Calculated properties

| Compound | Space group | System | Method | Remark | Result |
|---|---|---|---|---|---|
| HZO (HfZrO₄) | Pc | strontium-tungsten pair (Sr_{Hf}–W_{Hf}), polar orthorhombic phase, Hf and Zr in alternate (001) planes, charge -2, spin 1, about C1 symmetry, nucleus: Sr with 8 O at 2.26 to 3.02 Å, part of the defect, 3.71 Å from the atom with the most spin | r2SCAN on HSE06 geometries | - | ⁸⁷Sr QCC (eQV_zz/h) 46.1 MHz; atomic spin population (Voronoi partitioning) 0.002 electrons |
| baddeleyite (zirconia) | - | carbon-strontium pair (C_{O}–Sr_{Zr}), charge -1, spin 1/2, on the O site with 3 Zr at a mean 2.09 Å, about C1 symmetry, nucleus: Sr with 6 O at 2.29 to 2.50 Å, part of the defect, 2.9 Å from the atom with the most spin | DFT-HSE06 | - | ⁸⁷Sr QCC (eQV_zz/h) 67.6 MHz; quadrupole asymmetry parameter 0.34; atomic spin population (Voronoi partitioning) 0.003 electrons; Ns↑ − Ns↓ in the atom's PAW sphere -0.001 electrons; atomic d spin population ρd (PAW sphere) 0.001 electrons |
| m-hafnium oxide | - | tin-strontium pair (Sn_{Hf}–Sr_{Hf}), charge -1, spin 1/2, about C1 symmetry, nucleus: Sr with 7 O at 2.27 to 2.52 Å, part of the defect, 4.45 Å from the atom with the most spin | DFT-HSE06 | this charge is never the stable one; the sign means little, as η is near 1 | ⁸⁷Sr QCC (eQV_zz/h) 80.0 MHz; quadrupole asymmetry parameter 0.96 |
| wurtzite gallium nitride | P6₃mc | strontium replacing gallium, charge +1, spin 1, about Cs symmetry, nucleus: Sr with 5 N at 2.30 to 3.00 Å, part of the defect, 2.34 Å from the atom with the most spin | PBEsol on HSE06 geometries | the sign means little, as η is near 1 | ⁸⁷Sr QCC (eQV_zz/h) 43.2 MHz |